Simulation summary

crystal	system	theory	remark	result
adlayer of dmap on Ni/Si-terminated NiSi(111)	1.54 nm² cell, dmap: 1-dimethylamino-2-propoxide	RPBE//rev-vdW-DF2	not checked against measurements; a forced packing, past saturation	average formation energy ΔE_form per adsorbed species at 4.5 adsorbates/nm², with gaseous CH4, H2O, NH3 and H2 as references 6.53 eV
3-layer stack of BN in Ab Ca Ac stacking	stacking notation starts at the bottom, capitals mark anions	rev-vdW-DF2	not checked against measurements	lattice const. (fixed to the 1L value) 2.509 Å; layer-layer binding energy per vdW interface 20.76 meV/Å²; out-of-plane potential difference (top minus bottom, in vacuum) -137.6 mV; out-of-plane polarization P_2D (positive upward) -1.218 pC/m
amorphous InGaZnO4 of low density (4.75 g/cm³)	Ga atom (bonded to 4 O; 3.25 Å from the defect) at an O vacancy holding one H (charge -1; as H on metal; the missing O was bonded to 2 In and 1 Ga; nearest metals Ga at 1.7 Å, In at 1.9 Å, Ga at 3.3 Å, Zn at 3.6 Å and In at 3.7 Å)	r²SCAN	such values missed their lab check; a learned potential made the glass; it may ionize in a larger cell; metals trap two of the electrons, and in HSE06 such forms are almost never as stable as charge +1; the sign means little, as η is near 1	C_Q (e²qQ/h) of ⁷¹Ga 12.4 MHz; asymmetry parameter η of the electric field gradient tensor 0.90
amorphous In-Ga-Zn oxide (In:Ga:Zn = 1:3:6)	O atom (bonded to 1 In, 1 Ga and 2 Zn; 3.04 Å from the defect) at interstitial H (charge -1; as H on metal; nearest metals Zn at 1.7 Å, Zn at 1.7 Å, Ga at 2.6 Å, Zn at 2.7 Å and Ga at 3.0 Å)	r²SCAN	such values missed their lab check; a learned potential made the glass; usually not the lowest form at this charge	¹⁷O NMR quadrupolar coupling parameter C_Q -1.31 MHz; asymmetry parameter η of the electric field gradient tensor 0.84
2×1-reconstructed Si0.5Ge0.5(100) surface, one H per dimer atom	etch step (*Ge)(*Si)SiF2 + HF(g) + H2O(g) → (*Si)SiF3 + *GeH + H2O(g) (HF breaking the Si-Ge back bond, with H2O as the proton's relay; once the site has reacted with 1 HF), Si site with initial bonds d(Si–F) = 1.60 and 1.60 Å, d(Si–Si) = 2.35 Å, d(Si–Ge) = 2.38 Å, A_cell = 1.22 nm²	rev-vdW-DF2//r²SCAN+rVV10	not checked against measurements; one random arrangement of the alloy	co-adsorption energy of both molecules before reaction (negative if bound) -0.75 eV; overall reaction energy, separated reactants to separated products -0.90 eV; energy change from the separated reactants to the products as adsorbed, desorption not included -0.94 eV; energy change on desorption of the gaseous product 0.04 eV
monoclinic HfO2, space group P21/c, doped with calcium (6.25% of cation sites) and containing 3.12% compensating oxygen vacancies	film constrained in plane to the (001) net of the polar phase, biaxially strained by 0%, own lowest-energy orientation, alloy modeled by one Hf30Ca2O62 SQS	GGA-PBEsol	not checked against measurements	smallest of the three pseudocubic lattice parameters 5.022 Å; middle pseudocubic lattice parameter 5.238 Å; pseudocubic long-axis length 5.290 Å
MoO(NH3)Cl2* → MoO(HCl)(NH2)Cl* on the Mo/N-terminated β-Mo2N(001) surface	-	optB88-vdW//rev-vdW-DF2	this method puts whole depositions too far uphill	reaction energy E_rxn, non-interacting separate adsorbates 1.45 eV
bare (100)-oriented silicon surface with asymmetric dimers in a primitive (2×2) pattern	Si atom (bonded to 3 H and N) of intact adsorbed SiH3(NEt2), adsorption density 0.85 nm⁻²	r²SCAN ΔSCF on r²SCAN+rVV10 geometries	not checked against measurements; at best metastable, as a reacted form is lower	core-level Si 2p3/2 binding-energy shift (relative to Si bonded to 3 H and N in gaseous SiH3(NEt2)) -0.34 eV; initial-state part of the Si 2p3/2 shift (relative to Si bonded to 3 H and N in gaseous SiH3(NEt2)) 1.93 eV; final-state (screening) part of the Si 2p3/2 shift (relative to Si bonded to 3 H and N in gaseous SiH3(NEt2)) -2.27 eV
amorphous In-Ga-O with In:Ga = 1:2	Ga atom (bonded to 4 O; to 5 O without the defect; 2.82 Å from the defect) at interstitial H (charge -1; as H on metal; nearest metals Ga at 1.5 Å, Ga at 2.2 Å, Ga at 2.8 Å, Ga at 3.1 Å and Ga at 3.7 Å)	r²SCAN	such values missed their lab check; a learned potential made the glass; usually not the lowest form at this charge; includes a lasting rearrangement of the glass; the sign means little, as η is near 1	C_Q (e²qQ/h) of ⁷¹Ga 26.8 MHz; asymmetry parameter η of the electric field gradient tensor 0.97
single Cl2 molecule on a suspended graphene membrane with a nanopore left by one missing six-membered ring and 6 oxygen atoms replacing the rim carbons	-	transition-state theory on RPBE-D3(0) on r²SCAN+rVV10 geometries	not checked against measurements; rough, by a factor of ten or more; no tunnelling	log10 of the permeation rate per pore in s⁻¹ from the gas at 1 bar and 25 °C -7.9; log10 of the permeation rate per pore in s⁻¹ from the gas at 1 bar and 400 °C -0.7
antiparallel bilayer of HfSe2 on GaSe midway between AbbA BaC and AbbA CbA stacking	registry given bottom first, anions in caps, strained to a shared lattice constant a	r²SCAN+rVV10	not checked against measurements	E − E(AbbA BaC) 7.98 meV per unit cell; vertical distance between the nearest atomic planes of adjacent layers 3.340 Å; out-of-plane potential difference (top minus bottom, in vacuum) -41.9 mV
methyl-functionalized amorphous SiO2 (model of SiOCH) with 2.8 Si-CH3/nm² and 1.4 OH/nm²	reaction [C4H12NSi]* + Ru(chd)(CO)3 → [C4H12NSi]Ru(chd)(CO)2* + CO (Ru(chd)(CO)3 = tricarbonyl(1,3-cyclohexadiene)ruthenium) at a full inhibitor layer of bis(dimethylamino)dimethylsilane (bound by SiMe2(NMe2)2 + H* → SiC4H12N* + C2H7N; 0.7 per nm²), A = 1.45 nm² per cell	ωB97M-V//r²SCAN+rVV10	not checked against measurements; an unconfirmed saddle; one patch of a glass that a learned potential made; the slab may have a lower form	TS energy relative to separated reactants 1.11 eV; surface reaction barrier starting from the adsorbed state 1.81 eV
the reaction SiF2CH3* → CH3* + SiF2* on Ir(111)	-	RPBE//rev-vdW-DF2	-	energy barrier for the surface reaction from the adsorbed initial state 0.62 eV
GaF3 (amorphous)	reaction Ga* + 3 F* + 2 Al(CH3)3(g) → Ga vacancy + GaF(CH3)2(g) + 2 AlF(CH3)2(g) at a top Ga atom (originally bonded to 5 F), surface area of 1.39 nm² per cell	ωB97M-V//r²SCAN+rVV10	r2SCAN+rVV10 missed its lab check on which materials etch; one site of one small amorphous model	overall reaction energy per removed atom 0.23 eV
surface reaction Ru(cyclo[CCHCHCHCHCH])(ads) → Ru(ads) + cyclo[CCHCHCHCHCH](ads) on RuAl(100) (Al termination)	-	harmonic transition-state theory on optB88-vdW//rev-vdW-DF2	the same calculation in rev-vdW-DF2 missed its lab check on barriers; only an estimate, as no saddle converged	log10 of the forward rate constant in s⁻¹ at 200 °C 6.0; log10 of the forward rate constant in s⁻¹ at 300 °C 7.3; log10 of the forward rate constant in s⁻¹ at 400 °C 8.2; 300 °C reverse rate constant per site at unit coverages, log10(k/s⁻¹) 11.4
gas-phase reaction BMe3 + H2O → BMe2(OH) + CH4	-	r²SCAN-D4//PBE0-D3(BJ)	not checked against measurements; the barrier from the reactants' complex may be much higher	one-step barrier height in enthalpy at 298 K with respect to the free reactants 72.1 kJ mol⁻¹